With HSE06 hybrid DFT, we obtain for TiNbGa2As2 in P4mm, no. 99 a lowest optical phonon frequency at Γ (imaginary shown as negative) of 82.08 cm⁻¹.

Calculations on CHN in I4mm (at 4 GPa) with rVV10 yield a lowest optical phonon frequency at Γ (imaginary shown as negative) of 292.0 cm⁻¹.

With GGA-PBEsol, we obtain for ScNi2 in Fd-3m, no. 227 (at a pressure of 10 GPa) a lowest optical phonon frequency at Γ (imaginary shown as negative) of 115.3 cm⁻¹.

Calculations on Co5NiCu in I4mm, no. 107 with EAM (force field) yield a lowest optical phonon frequency at Γ (imaginary shown as negative) of 85.96 cm⁻¹.

Calculations on Sc4Ir3 in R-3m, no. 166 with PET-OMat-S (machine-learned potential) yield a lowest optical phonon frequency at Γ (imaginary shown as negative) of 82.83 cm⁻¹.

With MACE-MPA-0 (machine-learned potential), we obtain for Zr2Al2C3 in C2/m, no. 12 a lowest optical phonon frequency at Γ (imaginary shown as negative) of 124.0 cm⁻¹.

With PET-OMAD-S (machine-learned potential), we obtain for HfTaWN3 in P3m1, no. 156 a lowest optical phonon frequency at Γ (imaginary shown as negative) of 101.5 cm⁻¹.

With rev-vdW-DF2, we obtain for montroydite (HgO) in Pnma, no. 62 (uniaxially strained by +1.5% along [100]) a lowest optical phonon frequency at Γ (imaginary shown as negative) of 37.43 cm⁻¹.

With PET-OMat-S (machine-learned potential), we obtain for Mg2Fe3Al in R-3m, no. 166 a lowest optical phonon frequency at Γ (imaginary shown as negative) of 124.4 cm⁻¹.

Calculations on RbK5P2 in P3m1, no. 156 with PET-OMat-S (machine-learned potential) yield a lowest optical phonon frequency at Γ (imaginary shown as negative) of 48.88 cm⁻¹.

With HSE06+D3, we obtain for CS2 in P42/mnm a lowest optical phonon frequency at Γ (imaginary shown as negative) of 36.38 cm⁻¹.

Calculations on NaLuTe2 in R-3m with GGA-PBEsol yield a lowest optical phonon frequency at Γ (imaginary shown as negative) of 94.52 cm⁻¹, an average high-frequency dielectric constant of 7.823, an isotropically averaged refractive index n(λ → ∞) of 2.797 and a refractive index difference n_e − n_o of -0.477.

With r2SCAN meta-GGA, we obtain for KBiSTe in R3m, no. 160 a lowest optical phonon frequency at Γ (imaginary shown as negative) of 59.48 cm⁻¹.

With GGA-PBEsol, we obtain for ScMn2Zn4 in I4/mmm (remark: not the ground state) a lowest optical phonon frequency at Γ (imaginary shown as negative) of 118.9 cm⁻¹.

With MACE-MPA-0 (machine-learned potential), we obtain for Hg3Zn3S2Se4 in Cm, no. 8 a lowest optical phonon frequency at Γ (imaginary shown as negative) of 18.58 cm⁻¹.

Calculations on V5Co7 in C2/m with PET-OMat-S (machine-learned potential) yield a lowest optical phonon frequency at Γ (imaginary shown as negative) of 89.76 cm⁻¹.